{"compound": "amorphous Si3N4 film surface with NH2 and NH site densities of 4.3 and 4.3 nm⁻², respectively", "system": "HfCl4 adsorbed on a full inhibitor layer of HCOOH (bound by HCOOH + NH2* → CHO2* + NH3; 4.3 per nm²), less one molecule per cell,, 1.16 nm² supercell, gas pressure 10 Pa", "method": "transition-state theory on r²SCAN+rVV10", "remark": "not checked against measurements; one patch of a glass that a learned potential made; the slab has a lower form; with estimated vibrations", "common logarithm of the fraction of sites occupied by the intact molecule at equilibrium at 250 °C, disregarding reactions": 0.0}
{"compound": "bare CoSi2(111) slab with a Si-Co-Si top trilayer", "system": "(dimethylamino)trimethylsilane adsorbed, 1.10 nm² supercell, gas pressure 10 Pa", "method": "transition-state theory on rev-vdW-DF2//r²SCAN+rVV10", "remark": "not checked against measurements", "common logarithm of the fraction of sites occupied by the intact molecule at equilibrium at 250 °C, disregarding reactions": -7.2}